First-principles data

Compound & Symmetry & System & Functional & Remark & Result \\
\hline
Ba3HfNb2O9 & P4/mmm & - & r²SCAN & - & enthalpy of formation -3.36 eV per atom \\
MoReS4 & P-6m2 & - & PET-OMat-S (machine-learned potential) & doubtful: it includes the strain energy of another functional's geometry & enthalpy of formation -0.56 eV per atom \\
W3MoS4Se4 & Cm & -0.8% biaxial strain in the (100) plane & SevenNet-l3i5+D3(BJ) (machine-learned potential) & - & volume 18.3 A^3/atom \\
PdPtSi2 & Pmc21 & uniaxial strain ε = +1% along [001] & GGA-PBEsol & - & DOS within ~0.2 eV of E_F 0.241 states/eV per atom; strain energy 0.820 meV per atom; applied uniaxial stress (σ > 0 for tension) 1.906 GPa \\
AlInO3 & R32 & +1% (10-10) biaxial strain & GGA-PBEsol & - & calculated bandgap energy 2.44 eV \\
GaTa & Cmmm & - & r²SCAN & - & volume 16.5 A^3/atom \\
Cd2Hf & Fd-3m & - & GGA-PBEsol & - & avg. NN distance r_NN 2.936 angstrom; unit-cell edge length a 7.853 angstrom; average distance from the Cd site to its 6 nearest neighbors 2.776 angstrom \\
La2LuO6Y & P21/c & +3% (001) biaxial strain & MACE-MPA-0 (machine-learned potential) & - & strain energy 18.75 meV per atom; mean in-plane stress σ_∥ (positive = tensile) 6.345 GPa \\
GeN4Si2 & Pm & - & revPBE+D3 & - & calculated bandgap energy 3.57 eV \\
half-Heusler MnPtSb & - & - & r²SCAN & without LO-TO splitting & top zone-centre optical mode 184 cm⁻¹ \\
corundum-type O3Ti2 & R-3c & - & LDA & doubtful & DOS within ~0.2 eV of E_F 0.409 states/eV per atom \\
GeO8Si2Sn & Pmmm & - & GGA-PBEsol & - & volume 9.3 A^3/atom \\